Simulation summary

According to DFT-r2SCAN, potassium magnesium phosphate [P2₁/c, monoclinic] has a me* of 0.53 mₑ. At the DFT-r2SCAN level, VMoSb₄ (vanadium molybdenum antimonide) [Cm, monoclinic] shows a size of the Mo NMR quadrupolar coupling CQ of 3.29 MHz and a highest Mo NQR frequency of 0.870 MHz. At the r2SCAN+rVV10 level, Tl₂Cu₂MnTe₄ (thallium copper manganese telluride) [C2/m, monoclinic] shows an occupation n_6s per Tl atom of 1.9, an occupied Tl 6s band center relative to the Fermi level of -5.16 eV, an occupation n_6p per Tl atom of 1.2, an occupation n_3d per Cu atom of 9.8, an occupied Cu 3d band center relative to the Fermi level of -2.64 eV and an occupation n_3d per Mn atom of 5.4. At the DFT-r2SCAN level, NiCo2Te4 [Fd-3m] shows a formation energy per atom of -0.18 eV atom⁻¹. At the DFT-r2SCAN level, LiErGe (lithium erbium germanide) [P6̄2m, hexagonal] shows an electric field gradient (EFG) Vzz at lithium nuclei of 0.04 ×10²¹ V/m², an EFG asymmetry parameter η at the Li site of 0.20, a size of the Li NMR quadrupolar coupling CQ of 0.043 MHz and a highest Li NQR frequency of 0.021 MHz. According to DFT-HSE06, La₃Pt₂Si₂N₃ [I4/mmm, tetragonal] has a calculated band-gap energy (incl. SOC) of 0.00 eV. According to DFT-r2SCAN, ordered Na₂Ba₀.₂₅Sr₀.₇₅ [P3m1, trigonal] has an ωp of 3.11 eV, a r.m.s. Fermi speed of 4.72 ×10⁵ m/s, a ρ0 × λ of 26.2 ×10⁻¹⁶ Ω m², a smallest intraband plasma frequency of 2.37 eV, a largest intraband plasma frequency of 3.42 eV and a ρ0λ along the best axis of 21.9 ×10⁻¹⁶ Ω m². At the DFT-r2SCAN level, CaZrTi₂O₇ (calcium zirconium titanium oxide) [P1̄, triclinic] shows an electron DOS effective mass of 14 mₑ, an effective DOS Nc (T = 300 K) of 1.4e+21 cm^-3, a gap to the next-higher conduction band of 0.00 eV, an effective hole mass of 5.8 mₑ, a hole density-of-states effective mass of 5.8 mₑ and a NV (300 K) of 3.5e+20 cm^-3. According to r2SCAN+U shifted to the HSE06 gap, MgZnMoO₄ (magnesium zinc molybdenum oxide) [Imma, orthorhombic] has a refractive index along the a axis at 589 nm of 2.16, a refractive index for 589 nm light polarised parallel to the b-axis of 2.16 and a refractive index nc at 589 nm of 2.56. At the r2SCAN+rVV10 level, MnSbSe₂I [C2/m, monoclinic] shows a ⟨V_Bader⟩(Mn) of 12.8 Å³, a ⟨V_Bader⟩(Sb) of 24.2 Å³, a ⟨V_Bader⟩(Se) of 29.0 Å³ and a ⟨V_Bader⟩(I) of 39.7 Å³. According to DFT-r2SCAN, Nb₂GaSb₃ (niobium gallium antimonide) [P4̄m2, tetragonal] has a N(EF) of 0.25 per eV per atom. At the DFT-HSE06 level, Tl₂OsO₂F₄ [C2/m, monoclinic] shows a calculated Eg^dir of 2.87 eV, a calculated band-gap energy (incl. SOC) of 2.71 eV and a calculated SOC-corrected minimum direct gap of 2.82 eV. At the DFT-r2SCAN level, ordered ScMg₀.₅Zn₀.₅Rh₂ [R3̄m, rhombohedral] shows a ⟨V_Bader⟩(Sc) of 9.6 Å³, a ⟨V_Bader⟩(Mg) of 5.2 Å³, a ⟨V_Bader⟩(Rh) of 21.2 Å³ and a ⟨V_Bader⟩(Zn) of 12.2 Å³. At the DFT-r2SCAN level, Zn₃TeS₂ [Cc, monoclinic] shows an electric field gradient (EFG) Vzz at tellurium nuclei of -3.78 ×10²¹ V/m² and an EFG asymmetry parameter η at the Te site of 0.45. At the DFT-r2SCAN level, Na₅TbMo₄O₁₆ (sodium terbium molybdenum oxide) [I4₁/a, tetragonal] shows a ⟨V_Bader⟩(Na) of 8.9 Å³, a ⟨V_Bader⟩(Tb) of 13.3 Å³, a ⟨V_Bader⟩(Mo) of 10.3 Å³ and a ⟨V_Bader⟩(O) of 16.7 Å³. According to DFT-r2SCAN, the Ba-Rh-In compound Ba₃Rh₃In₂ [Pnma, orthorhombic] has a ⟨V_Bader⟩(Ba) of 29.6 Å³, a ⟨V_Bader⟩(Rh) of 29.8 Å³ and a ⟨V_Bader⟩(In) of 25.8 Å³.